At the r²SCAN level, a (0 1 0) slab of CdNiF4 (space group No. 65) (thickness t = 10.4 Å) shows a total magnetic moment per atom of 0.33 μB/atom.